## TiBa$_{2}$SiO$_{6}$ [Fm$\bar{3}$m]
PW91 results
remark: doubtful
reciprocal of the direction-averaged inverse hole effective mass: 1.164 m0

## W$_{2}$ScCuO$_{8}$ [P2]
DFT (PBEsol) results
remark: doubtful
reciprocal of the direction-averaged inverse hole effective mass: 2.131 m0

## TlO4Cl [F-43m], +1.5% biaxial strain in the (001) plane
DFT-LDA results
remark: doubtful
reciprocal of the direction-averaged inverse hole effective mass: 2.215 m0

## Hf$_{2}$ZrO$_{6}$ [C222]
DFT (PBE) results
remark: doubtful
reciprocal of the direction-averaged inverse hole effective mass: 2.101 m0